Simulation summary

r²SCAN+rVV10 gives a Cl atom (in Cl3Zr; bonded to Zr, and to Al of the surface) of reacted ZrCl4 (split into Cl3Zr (on Al and O) and Cl (on Al)) on bare a-Al2O3 (at a coverage of 0.90/nm²) (remark: one small patch, and a learned potential made the glass; other products may be lower) a bond length Cl-Zr of 2.54 Å, a bond length Cl-Al (to the surface) of 2.30 Å and a height above the adsorbate-free surface's top heavy atom of 1.9 Å.
LAK on r²SCAN geometries gives an O atom (bonded to 1 In and 3 Zn; 2.88 Å from the defect) at an O vacancy holding one H (charge +1; as H on metal; the missing O was bonded to 1 In, 1 Ga and 2 Zn; nearest metals Zn at 1.8 Å, Zn at 1.9 Å, In at 2.2 Å, Ga at 2.3 Å and Zn at 3.4 Å) in non-crystalline In–Ga–Zn oxide with [In]:[Ga]:[Zn] = 2:1:3 (remark: such values missed their lab check; a learned potential made the glass) a quadrupole coupling C_Q of ¹⁷O of 1.73 MHz.
HISS gives interstitial C near the interface of nitrided SiO2 on the polar faces of 4H-SiC (5.6 Å into the amorphous SiO2 from interface 2, the C face, (000-1), of 4H-SiC against nitrided SiO2, bonded to 2 O + 1 Si at charge +2, bonded to 1 O + 2 Si at charge -2) (remark: one site in one model; includes a wider rearrangement of the stack; not converged with the cell's size; the same calculation in HSE06 missed its lab check) an effective correlation energy U (charge +1) of -0.32 eV.
HSE06 on r²SCAN+rVV10 geometries gives layered hexagonal GaN alloyed with Sr and Ge (12.5% and 12.5% of the cation sublattice, respectively), flat layers imposed (unstressed, disorder represented by a single Ga36Sr6Ge6N48 quasirandom cell) (remark: not checked against measurements) an energy relative to the wurtzite phase of 438.8 meV per formula unit.
r²SCAN with HSE06 band edges predicts that the Ar(i) defect in GaAl7N8 (gallium aluminum nitride) (Cm, No. 8) (ordered alloy, under the most favorable growth conditions for the defect, Δμ_Ar = 0 eV relative to the elemental phase) (remark: a lower state may be missing; an unsure finite-size correction; not checked against measurements) has a formation energy with Fermi level at valence band top (charge +4) of 6.30 eV and a formation energy with Fermi level at valence band top (charge +2) of 7.37 eV.
HSE06 gives the Se(Si)–Sn(Si) complex in c-elemental silicon (lowest-energy structure taken separately for each charge) a change in formation energy at a hydrostatic volume change of -1.5% (charge +1, Fermi level at the valence band top) of 150 meV, a change in formation energy at a hydrostatic volume change of +1.5% (charge +1, Fermi level at the valence band top) of -148 meV, a change in formation energy at -2% biaxial strain in the (001) plane in the most favourable orientation (charge +1, Fermi level at the valence band top) of 313 meV, a change in formation energy at +2% biaxial strain in the (001) plane in the most favourable orientation (charge +1, Fermi level at the valence band top) of -114 meV, a change in formation energy at -1% strain under uniaxial stress along [110] in the most favourable orientation (charge +1, Fermi level at the valence band top) of 116 meV and a change in formation energy at +1% strain under uniaxial stress along [110] in the most favourable orientation (charge +1, Fermi level at the valence band top) of -40 meV.
r²SCAN+rVV10 predicts that the reaction GeH3C4H9(g) → GeH2C4H9* + H* (dissociative adsorption) at the two atoms of one dimer (bare Ge and bare Ge) on otherwise H-passivated Ge(001)-2×1 surface (cell cross-section 2.56 nm² parallel to the surface) (remark: this method missed its lab check on barriers) has an activation barrier (from the adsorbed state) of 0.48 eV, a transition-state energy (relative to the separated reactants) of -0.12 eV, a reverse barrier of 1.89 eV and an overall barrier (largest rise from any state to a later one) of 0.48 eV.
G0W0@ωB97X-D3(BJ)//ωB97X-D3(BJ) gives gaseous Ni(vtms)(CO)2 (name: dicarbonyl(vinyltrimethylsilane)nickel) (remark: not checked against measurements) a binding energy of occupied level 13 (counted from the highest, with levels of like energy grouped) of 15.0 eV, a binding energy of occupied level 14 (counted from the highest, with levels of like energy grouped) of 15.9 eV, a binding energy of occupied level 15 (counted from the highest, with levels of like energy grouped) of 16.1 eV, a binding energy of occupied level 16 (counted from the highest, with levels of like energy grouped) of 19.0 eV, a binding energy of occupied level 17 (counted from the highest, with levels of like energy grouped) of 19.0 eV and a binding energy of occupied level 18 (counted from the highest, with levels of like energy grouped) of 22.0 eV.
CCSD(T)//ωB97X-D3(BJ) gives gaseous InMe(Me-amd) (name: (N,N'-dimethylacetamidinato)(methyl)indium) (remark: not checked against measurements) a vertical ionization energy of 6.47 eV, an adiabatic ionization energy of 5.42 eV, a vertical electron affinity of 0.72 eV, an adiabatic electron affinity of 1.26 eV and an anion vertical detachment energy of 1.62 eV.
detailed balance with unit sticking on optB88-vdW//rev-vdW-DF2 gives ZnCl2* on W(110) (remark: the same calculation in rev-vdW-DF2 missed its lab check on binding energies; some starts fell apart, so it may be short-lived) a log10 of the desorption rate constant in s⁻¹ (200 °C) of -7.9, a log10 of the desorption rate constant in s⁻¹ (300 °C) of -3.9 and a log10 of the desorption rate constant in s⁻¹ (400 °C) of -1.2.
HSE06 gives H at an interstitial site in amorphous Ga-Zn oxide (Ga:Zn = 1:5 at. ratio) (remark: a learned potential made the glass; the activation energy is too high, to judge by measurements) a standard deviation over samples of the long-range migration barrier from the deepest site (charge +1) of 0.24 eV.
ωB97M-V/SMD//B3LYP-D4 with no outer waters gives aqueous [Ag(C10H12N2O8)(H2O)]³⁻ (roughly trigonal bipyramidal, singlet, ligand bound by 2 amine N and 2 carboxyl O; ligand, in any protonation state: ethylenediaminetetraacetate) a lowest Wiberg bond order from Ag to the ligand's amine N of 0.07, a highest Wiberg bond order from Ag to the ligand's amine N of 0.10, a lowest Wiberg bond order from Ag to the ligand's carboxyl O of 0.08, a highest Wiberg bond order from Ag to the ligand's carboxyl O of 0.09 and a Wiberg bond order from Ag to water of 0.11.
HSE06-D3(BJ)//r²SCAN+rVV10 with a CCSD(T) cluster correction predicts that the etch step (*N)2(*NH)Sn(NH2) + HCl(g) → (*N)2(*NH)SnCl + NH3(g) (HCl replacing NH2; Sn in place of the reacting Si atom) on β-Si3N4(0001) with surface group densities of 6.0 nm⁻² for NH2 and 6.0 nm⁻² for NH (computational cell spanning 1.50 nm² in the surface plane) (remark: not checked against measurements) has a reaction energy (from the separated reactants to the separated products) of -0.95 eV, a reaction energy (from the separated reactants to the adsorbed products, before desorption) of -1.00 eV and a desorption energy of the gaseous product of 0.04 eV.
r²SCAN-D4/SMD//B3LYP-D4 with no outer waters gives the aqueous equilibrium [Ge(C2H4NO2)(OH)4]⁻ + C2H5NO2 ⇌ [Ge(C2H4NO2)2(OH)3]⁻ + H2O (ligand, in any protonation state: glycinate) (remark: not checked against measurements, and ωB97M-V/SMD's mean absolute error on binding constants is 9.3 log units) a log10 of the equilibrium constant at 25 °C of -0.3.
RPBE ΔSCF on r²SCAN+rVV10 geometries predicts that a C atom (in CH3; bonded to 3 H, and to Ru of the surface) of reacted ZnMe2 (split into CH3Zn (on Ru) and CH3 (on Ru)) on O-precovered Ru(0001) (0.25 ML, hcp sites, 2×2) (at a coverage of 0.99/nm²) (remark: its lab check passed, but had no case like this; other products may be lower) has a core-level C 1s binding energy (from the Fermi level, calibrated to one measured line) of 282.44 eV.
rev-vdW-DF2 gives a supported Zn_4 cluster on a single layer of MoSe2 (adsorption only, no surface reaction) (remark: the same calculation in r2SCAN+rVV10 missed its lab check) an energy of the heaped or upright form less the flat-lying form of -0.04 eV.
HSE06 ΔSCF on r²SCAN+rVV10 geometries gives a surface Y atom (bonded to 5 O, and to Cl of the adsorbate; 0.9 Å below the adsorbate-free surface's top heavy atom; one of 3 alike) beside reacted HCl (split into Cl (on Y) and H (on O)) on bare bixbyite Y2O3(111) (coverage 0.52 per nm²) (remark: its lab check passed, but had no case like this; other products may be lower; less sure for a transition metal in a compound) a core-level Y 3d5/2 binding-energy shift (relative to the substrate's own line) of 0.33 eV.
DD-PBE0 gives amorphous indium zinc oxide (2:1 In:Zn) with one O replaced by F (O site with bond lengths of 1.89, 1.98 Å (O–Zn) and 2.15, 2.18 Å (O–In) before defect formation, ε_F at the CBM, μ = ½E(F2) and ½E(O2)) (remark: a learned potential made the glass; not checked against measurements; one site in one model; includes a lasting rearrangement of the glass) a formation energy (charge +1) of -1.23 eV.
HSE06 predicts that interstitial H near the Al2O3/Si(001) interface (0.0 Å into the amorphous Al2O3 from interface 2, the lower (001) face of Si against Al2O3, bonded to 1 Si at charge +1, bonded to 1 Si at charge -1) (remark: one site in one model; a metastable level; its rebonding leaves an atom further out short of a bond; this method missed its lab check; includes rebonding) has a vertical level above valence band of Si (charge 0 to +1) of 0.10 eV, a relaxation energy after the vertical transition (charge 0 to +1) of 0.88 eV and a mass-weighted displacement ΔQ between the charge states (+1/0) of 3.7 amu^½ Å.
rev-vdW-DF2 predicts that the bond-breaking step HCOOH* → CHOH* + oxygen adatom on molybdenum (110) with a preadsorbed CO density of 10.7 nm⁻² (1.12 nm² of surface per periodic cell) (remark: this method missed its lab check on clean surfaces' barriers) has an activation barrier from the adsorbed reactant of 0.78 eV, a reverse activation barrier from the separately adsorbed products of 1.33 eV and an energy of the transition state less that on the clean surface, both relative to the gas of 1.37 eV.
r²SCAN+rVV10 gives the reaction Si-Si + H2 → Si-H + H-Si of one molecule with one Si-Si bond in Si40O70 model of amorphous SiOₓ with x = 1.75 (at one 2.33 Å bond picked for a low transition state and as typical, with the attacked Si bonded to 3 O and 1 Si, and the leaving Si to 2 O and 2 Si at angles of 103°, 113° and 114° to the bond, at the transition state) (remark: the glass is a bond-switching model; other bonds change too) an imaginary wavenumber with the rest of the glass held still of 708 cm-1, a distance from the attacked Si to the leaving Si of 2.65 Å, a distance from the attacked Si to the molecule's attacking H of 1.67 Å, a distance from the molecule's attacking H to the transferred H of 1.33 Å and a distance from the leaving Si to the transferred H of 1.63 Å.
rev-vdW-DF2//r²SCAN+rVV10 gives the reaction CH3* + H* → CH4(g) (recombinative desorption) at two top atoms that face each other across a trough (In-CH3 and P-H) on otherwise uncovered (110) surface of InP (cell cross-section 1.47 nm² parallel to the surface) (remark: not checked against measurements) a reaction energy (to the separated products) of -0.51 eV, a reaction energy (to the adsorbed products, before desorption) of -0.67 eV and a desorption energy of the gaseous product of 0.16 eV.
r²SCAN-D4//ωB97X-D3(BJ) gives the gas-phase ligand exchange Hf(CH3)2I2 + Al(CH3)3 → Hf(CH3)3I + Al(CH3)2I (remark: not checked against measurements) a reaction enthalpy at 298 K of 29.9 kJ/mol.
RPBE//rev-vdW-DF2 gives the reaction MoH2Cp2* → MoH2(Cp)* + (Cp)* on Si-terminated tetragonal MoSi2(112) precovered with 7.3 H per nm² (1.65 nm² cell) (remark: the surface itself rearranges; the layer rearranges into a higher form than its reference, and a lower one may exist; DFT didn't follow the whole path) an activation barrier from the adsorbed reactant of 2.67 eV and an energy of the transition state relative to the gas-phase reactant of 2.71 eV.